- polar orthorhombic (Pca21) ZrO2 with N on 3.12% of the anion sites and compensating vacancies on 1.56% of the O sites, clamped to the polar phase's (001) plane at 0% biaxial strain, in its own lowest orientation, Zr32O61N2 cell: DFT-r2SCAN (remark: not checked against measurements) total energy relative to the ferroelectric orthorhombic (Pca2_1) film 0.0 meV per formula unit
- Hf0.5Zr0.5O2 in the polar orthorhombic phase (space group Pca2_1, No. 29) with uncompensated V_O on 1.56% of O sites, in-plane lattice fixed to the polar phase's (001) plane at 0% biaxial strain, most stable orientation of this phase, one Hf16Zr16O63 special quasirandom structure: r²SCAN+rVV10 (remark: not checked against measurements) total energy relative to the ferroelectric orthorhombic (Pca2_1) film 0.0 meV per formula unit
- P21/c monoclinic phase of Hf0.5Zr0.5O2 with Ce dopants occupying 6.25% of cation sites, in-plane lattice fixed to the polar phase's (001) plane at +3% biaxial strain, most stable orientation of this phase, one Hf15Zr15Ce2O64 special quasirandom structure: r²SCAN+rVV10 (remark: not checked against measurements) total energy relative to the ferroelectric orthorhombic (Pca2_1) film -88.7 meV per formula unit
- Nd-doped monoclinic ZrO2 (P21/c) with Nd on 6.25% of cation sites and charge-compensating vacancies on 1.56% of O sites, in-plane lattice fixed to the polar phase's (111) plane at +2% biaxial strain, most stable orientation of this phase, one Zr30Nd2O63 special quasirandom structure: r²SCAN+rVV10 (remark: not checked against measurements) total energy relative to the ferroelectric orthorhombic (Pca2_1) film -2.6 meV per formula unit
- HfO2 + 6.25 at.% Ca (cation basis), orthorhombic Pbca, antipolar, with 3.12% of O sites empty to balance the dopant charge, in-plane lattice fixed to the polar phase's (001) plane at +2% biaxial strain, most stable orientation of this phase, one Hf30Ca2O62 special quasirandom structure: HSE06 on r²SCAN+rVV10 geometries (remark: not checked against measurements) total energy relative to the ferroelectric orthorhombic (Pca2_1) film -23.0 meV per formula unit
- Al-doped orthorhombic Pbcn HfO2 with 12.5% of cation sites doped and charge-compensating O vacancies on 3.12% of O sites, in-plane lattice fixed to the polar phase's (001) plane at -2% biaxial strain, most stable orientation of this phase, one Hf28Al4O62 special quasirandom structure: DFT-r2SCAN (remark: not checked against measurements; a more distorted form of the stress-free polar phase is lower) total energy relative to the ferroelectric orthorhombic (Pca2_1) film -54.5 meV per formula unit
- monoclinic (P21/c) HfO2 with Er on 6.25% of the cation sites and compensating vacancies on 1.56% of the O sites, clamped to the polar phase's (001) plane at 0% biaxial strain, in its own lowest orientation, one quasi-random Hf30Er2O63 cell: HSE06 on r²SCAN+rVV10 geometries (remark: not checked against measurements) total energy relative to the ferroelectric orthorhombic (Pca2_1) film -46.7 meV per formula unit
- tetragonal (P42/nmc) HfO2 with Be on 3.12% of the cation sites and compensating vacancies on 1.56% of the O sites, clamped to the polar phase's (111) plane at 0% biaxial strain, in its own lowest orientation, one quasi-random Hf31BeO63 cell: r²SCAN+rVV10 (remark: this method missed its lab check; the tetragonal cell is distorted, and is tetragonal only on average) total energy relative to the ferroelectric orthorhombic (Pca2_1) film 32.7 meV per formula unit
- Sc-doped monoclinic HfO2 (P21/c) with Sc on 6.25% of cation sites and charge-compensating vacancies on 1.56% of O sites, in-plane lattice fixed to the polar phase's (111) plane at -3% biaxial strain, most stable orientation of this phase, one Hf30Sc2O63 special quasirandom structure: HSE06 on r²SCAN+rVV10 geometries (remark: not checked against measurements; the monoclinic phase is strongly distorted) total energy relative to the ferroelectric orthorhombic (Pca2_1) film -47.7 meV per formula unit
- La-doped polar orthorhombic Hf0.5Zr0.5O2 (Pca2₁) with La on 12.5% of cation sites and charge-compensating vacancies on 3.12% of O sites, in-plane lattice fixed to the polar phase's (111) plane at 0% biaxial strain, most stable orientation of this phase, one Hf14Zr14La4O62 special quasirandom structure: r²SCAN+rVV10 (remark: not checked against measurements) total energy relative to the ferroelectric orthorhombic (Pca2_1) film 0.0 meV per formula unit
- Ga-doped polar orthorhombic Hf0.5Zr0.5O2 (Pca2₁) with Ga on 12.5% of cation sites and charge-compensating vacancies on 3.12% of O sites, in-plane lattice fixed to the polar phase's (111) plane at 0% biaxial strain, most stable orientation of this phase, one Hf14Zr14Ga4O62 special quasirandom structure: DFT-r2SCAN (remark: not checked against measurements) total energy relative to the ferroelectric orthorhombic (Pca2_1) film -2.3 meV per formula unit
- tetragonal (P42/nmc) HfO2 with Nd on 6.25% of the cation sites and compensating vacancies on 1.56% of the O sites, clamped to the polar phase's (111) plane at -2% biaxial strain, in its own lowest orientation, one quasi-random Hf30Nd2O63 cell: DFT-r2SCAN (remark: the same calculation in r2SCAN+rVV10 missed its lab check; the tetragonal cell is distorted, and is tetragonal only on average) total energy relative to the ferroelectric orthorhombic (Pca2_1) film 14.3 meV per formula unit